compound  system  method  remark  result
amorphous Ga2O3  Ga atom (bonded to 4 O; to 5 O without the defect; 2.95 Å from the defect) at interstitial H (charge +1; as a hydroxyl; nearest metals Ga at 2.4 Å, Ga at 2.5 Å, Ga at 2.5 Å, Ga at 2.6 Å and Ga at 3.0 Å)  LAK on r2SCAN geometries  such values missed their lab check; a learned potential made the glass  quadrupole interaction constant C_Q of the ⁷¹Ga nucleus -18.7 MHz
amorphous Ga-Zn oxide (Ga:Zn = 1:1)  Ga atom (bonded to 4 O; 3.41 Å from the defect) at an O vacancy holding two H (charge 0; as two H on metals; the missing O was bonded to 2 Ga and 1 Zn; nearest metals Ga at 1.8 Å, Ga at 1.9 Å, Zn at 2.4 Å, Zn at 2.6 Å and Ga at 3.4 Å)  LAK on r2SCAN geometries  such values missed their lab check; a learned potential made the glass; includes a lasting rearrangement of the glass  quadrupole interaction constant C_Q of the ⁷¹Ga nucleus 23.3 MHz
amorphous In-Ga-Zn-O (In:Ga:Zn = 2:3:1)  Ga atom (bonded to 4 O; 3.90 Å from the defect) at an O vacancy (charge 0; the missing O was bonded to 1 In, 1 Ga and 1 Zn; nearest metals In at 1.8 Å, Ga at 2.0 Å, Zn at 2.2 Å, In at 3.3 Å and In at 3.5 Å)  DFT (r2SCAN)  such values missed their lab check; a learned potential made the glass; includes a lasting rearrangement of the glass  quadrupole interaction constant C_Q of the ⁷¹Ga nucleus 19.7 MHz; EFG asymmetry parameter η 0.61
amorphous In-Ga mixed oxide with a molar In-to-Ga ratio of 1:5  Ga atom (bonded to 4 O at 1.85 to 1.88 Å), defect-free quenched configuration #3  DFT (r2SCAN)  such values missed their lab check; a learned potential made the glass  quadrupole interaction constant C_Q of the ⁷¹Ga nucleus -10.2 MHz; EFG asymmetry parameter η 0.65
amorphous In-Ga-Zn-O (In:Ga:Zn = 1:4:1)  Ga atom (bonded to 4 O at 1.81 to 1.93 Å), defect-free quenched configuration #5  DFT (r2SCAN)  such values missed their lab check; a learned potential made the glass  quadrupole interaction constant C_Q of the ⁷¹Ga nucleus -12.8 MHz; EFG asymmetry parameter η 0.55
amorphous Ga-Zn mixed oxide with a molar Ga-to-Zn ratio of 5:1  Ga atom (bonded to 4 O; 3.55 Å from the defect) at an O vacancy (charge +2; the missing O was bonded to 3 Ga; nearest metals Ga at 2.0 Å, Ga at 2.2 Å, Ga at 2.2 Å, Ga at 3.1 Å and Ga at 3.6 Å)  DFT (r2SCAN)  such values missed their lab check; a learned potential made the glass  quadrupole interaction constant C_Q of the ⁷¹Ga nucleus 21.2 MHz; EFG asymmetry parameter η 0.88
amorphous In-Ga-Zn-O (In:Ga:Zn = 1:3:6)  Ga atom (bonded to 5 O at 1.85 to 2.05 Å), defect-free quenched configuration #5  HSE06 on r2SCAN geometries  such values missed their lab check; a learned potential made the glass  quadrupole interaction constant C_Q of the ⁷¹Ga nucleus -10.8 MHz
amorphous In-Ga mixed oxide with a molar In-to-Ga ratio of 1:1  Ga atom (bonded to 4 O; to 5 O without the defect; 3.67 Å from the defect) at an O vacancy holding one H (charge +1; as H on metal; the missing O was bonded to 3 In and 1 Ga; nearest metals In at 2.5 Å, In at 2.5 Å, In at 2.7 Å, Ga at 2.7 Å and In at 3.0 Å)  DFT (r2SCAN)  such values missed their lab check; a learned potential made the glass; includes a lasting rearrangement of the glass; the sign means little, as η is near 1  quadrupole interaction constant C_Q of the ⁷¹Ga nucleus -16.1 MHz; EFG asymmetry parameter η 0.93
amorphous In-Ga mixed oxide with a molar In-to-Ga ratio of 1:2  Ga atom (bonded to 4 O; 2.99 Å from the defect) at interstitial H (charge +1; as a hydroxyl; nearest metals Ga at 2.5 Å, In at 2.9 Å, In at 2.9 Å, Ga at 3.0 Å and Ga at 3.2 Å)  LAK on r2SCAN geometries  such values missed their lab check; a learned potential made the glass; the structure isn't a minimum in HSE06  quadrupole interaction constant C_Q of the ⁷¹Ga nucleus 21.1 MHz
amorphous In-Ga-Zn-O (In:Ga:Zn = 3:1:1)  Ga atom (bonded to 5 O; 3.72 Å from the defect) at interstitial H (charge -1; as a hydroxyl; nearest metals Ga at 2.5 Å, In at 2.6 Å, In at 2.7 Å, Zn at 2.8 Å and In at 2.8 Å)  DFT (r2SCAN)  such values missed their lab check; a learned potential made the glass; it may ionize in a larger cell; metals trap two of the electrons, and in HSE06 such forms are almost never as stable as charge +1  quadrupole interaction constant C_Q of the ⁷¹Ga nucleus -22.5 MHz; EFG asymmetry parameter η 0.66
amorphous Ga-Zn mixed oxide with a molar Ga-to-Zn ratio of 2:1  Ga atom (bonded to 4 O; 3.11 Å from the defect) at interstitial H (charge -1; as a hydroxyl; nearest metals Ga at 2.4 Å, Zn at 2.5 Å, Zn at 3.1 Å, Ga at 3.1 Å and Zn at 3.2 Å)  LAK on r2SCAN geometries  such values missed their lab check; a learned potential made the glass; it may ionize in a larger cell; metals trap two of the electrons; the sign means little, as η is near 1  quadrupole interaction constant C_Q of the ⁷¹Ga nucleus -20.5 MHz
amorphous In-Ga-Zn oxide (In:Ga:Zn = 2:1:3)  Ga atom (bonded to 4 O; 3.54 Å from the defect) at an O vacancy with one H 3.7 Å away (charge +1; as H on metal; the missing O was bonded to 3 In and 2 Zn; the metals nearest to the vacant site are Zn at 2.2 Å, In at 2.2 Å, In at 2.3 Å, In at 2.5 Å and Zn at 2.5 Å)  HSE06 on r2SCAN geometries  such values missed their lab check; a learned potential made the glass  quadrupole interaction constant C_Q of the ⁷¹Ga nucleus -19.4 MHz
amorphous Ga-Zn oxide (Ga:Zn = 1:5)  Ga atom (bonded to 4 O; 3.77 Å from the defect) at interstitial H (charge -1; as H on metal; nearest metals Zn at 1.7 Å, Zn at 2.0 Å, Zn at 2.4 Å, Zn at 2.5 Å and Zn at 2.9 Å)  DFT (r2SCAN)  such values missed their lab check; a learned potential made the glass; usually not the lowest form at this charge; the sign means little, as η is near 1  quadrupole interaction constant C_Q of the ⁷¹Ga nucleus -12.0 MHz; EFG asymmetry parameter η 0.92